## hexagonal Na2InO2F (No. 194)
r²SCAN results
D_calc: 4.74 g/cm³
E_coh: 4.07 eV atom⁻¹

## tetragonal BaHg2Pb2 (No. 139)
GGA-PBEsol results
D_calc: 10.33 g/cm³
density of states at the Fermi level: 0.35 per eV per atom

## beta-silver tetraiodomercurate(II)
GGA-PBE results
D_calc: 5.47 g/cm³
energy above the lowest-energy combination of other phases: -6 meV per atom
E_coh: 1.79 eV atom⁻¹
experimental value: density = 6.1 g/cm³ (298 K)

## tetragonal CsAlSi (No. 129)
r²SCAN results
D_calc: 3.57 g/cm³
energy above the lowest-energy combination of other phases: -5 meV per atom
E_coh: 3.10 eV atom⁻¹
density of states at the Fermi level: 0.17 per eV per atom

## monoclinic BaLaPt2 (No. 11)
r²SCAN results
D_calc: 10.05 g/cm³
energy above the lowest-energy combination of other phases: 4 meV per atom
E_coh: 5.41 eV atom⁻¹
density of states at the Fermi level: 0.51 per eV per atom

## rhombohedral GeCl2 (germanium(II) chloride) (No. 148)
r2SCAN+rVV10 results
D_calc: 2.86 g/cm³
E_coh: 3.13 eV atom⁻¹

## beta-antimony(III,V) oxide
r2SCAN+rVV10 results
D_calc: 6.72 g/cm³
energy above the lowest-energy combination of other phases: -92 meV per atom
E_coh: 4.40 eV atom⁻¹
experimental value: SbO2 (cervantite, Pna21): density = 6.64 g/cm³ (synthetic); SbO2 (phase not stated): cohesive energy = 4.1853 eV per atom (0 K)

## rhombohedral NaNbWO6 (No. 146)
r²SCAN results
D_calc: 5.72 g/cm³
energy above the lowest-energy combination of other phases: 17 meV per atom
E_coh: 6.16 eV atom⁻¹

## trigonal Ca3Cu2Zn2P4 (No. 164)
r²SCAN results
D_calc: 4.07 g/cm³
energy above the lowest-energy combination of other phases: 0 meV per atom
E_coh: 3.71 eV atom⁻¹

## orthorhombic NaMgAl(CN2)F4 (No. 62)
r²SCAN results
D_calc: 2.74 g/cm³
E_coh: 5.15 eV atom⁻¹

## α-PbSnF4 (P4/nmm)
r2SCAN+rVV10 results
D_calc: 7.12 g/cm³
energy above the lowest-energy combination of other phases: -6 meV per atom
E_coh: 4.21 eV atom⁻¹
experimental value: density = 6.57 g/cm³ (tetragonal, X-ray density)

## cubic Cs2MnI6 (No. 225)
r2SCAN+rVV10 results
D_calc: 4.98 g/cm³
E_coh: 2.61 eV atom⁻¹
density of states at the Fermi level: 0.315 per eV per atom

## BaHfWO6 (P312)
r²SCAN results
D_calc: 6.96 g/cm³
E_coh: 6.81 eV atom⁻¹

## orthorhombic MgPd2 (No. 62)
r2SCAN+rVV10 results
D_calc: 8.69 g/cm³
energy above the lowest-energy combination of other phases: -11 meV per atom
E_coh: 4.14 eV atom⁻¹
density of states at the Fermi level: 0.20 per eV per atom

## orthorhombic Gd2UO6 (No. 71)
r²SCAN results
D_calc: 9.29 g/cm³
energy above the lowest-energy combination of other phases: -59 meV per atom
E_coh: 7.07 eV atom⁻¹

## trigonal MnSbTe2I (No. 156)
r2SCAN+rVV10 results
D_calc: 5.83 g/cm³
energy above the lowest-energy combination of other phases: 12 meV per atom
E_coh: 2.95 eV atom⁻¹